DFT results

Compound; Symmetry; lab value; Theory; Result
perovskite NaVF3; -; -; r2SCAN+U; "maximum magnetic moment on an individual atom 2.27 μ_B; spontaneous magnetization 0.00 T; min(E_non-FM) − EFM -4 meV per magnetic atom"
monoclinic BaBe(PO4)F; #9; -; HSE06; calculated Eg 8.1 eV
Mo2GaC MAX phase; -; density = 8.79 g/cm³ (theoretical density from lattice parameters); r²SCAN; "D_calc 8.58 g/cm3; ΔE vs. competing phases 45 meV/atom; cohesive energy (E_coh) 5.55 eV/atom; electronic density of states at the Fermi level N(EF) 0.54 per eV per atom"
trigonal KCuFe2O4; #164; -; r2SCAN+U; "D_calc 4.82 g/cm3; ΔE vs. competing phases 70 meV/atom"
tetragonal Li2Mn5Ga3Al2; #123; -; r²SCAN; "maximum magnetic moment on an individual atom 3.58 μ_B; spontaneous magnetization 0.00 T; absolute DOS spin polarization at EF 0.0 %; min(E_non-FM) − EFM -51 meV per magnetic atom"
tetragonal Li7AsSe2; #139; -; r2SCAN+rVV10, harmonic; "lowest zone-center optical phonon frequency from r2SCAN (imaginary modes shown as negative) 98 1/cm; largest vibrational wavenumber at the Brillouin-zone centre (r2SCAN, LO shift omitted) 452 1/cm; r2SCAN frequency of the softest cell-doubling mode (imaginary shown as negative) 57 1/cm; largest-magnitude imaginary frequency in the r2SCAN phonon spectrum (shown as negative, 0 if none) 0 1/cm; maximum phonon frequency (r2SCAN) 506 1/cm; r²SCAN mean phonon frequency 259 1/cm"
cubic antiperovskite Ni3InC; -; -; r²SCAN; occupied Ni d-band center -2.26 eV
W2SeS3; P-6m2; -; r2SCAN+D4; net magnetization 0.0 μ_B/atom
Ti2AsTe2; R-3m; -; r2SCAN+rVV10; "D_calc 6.14 g/cm3; ΔE vs. competing phases -4 meV/atom; cohesive energy (E_coh) 4.52 eV/atom; electronic density of states at the Fermi level N(EF) 0.45 per eV per atom"
tetragonal Mn2GeO6; #113; -; r²SCAN; "maximum magnetic moment on an individual atom 2.44 μ_B; spontaneous magnetization 0.00 T; min(E_non-FM) − EFM -44 meV per magnetic atom"
NiSnF6; R-3; -; PBE; "maximum magnetic moment on an individual atom 1.67 μ_B; spontaneous magnetization 0.00 T; min(E_non-FM) − EFM -5 meV per magnetic atom"
NiAl3; Pnma; Young's modulus = 143 GPa; r²SCAN; "shear modulus μ 74 GPa; modulus of elasticity in tension 186 GPa"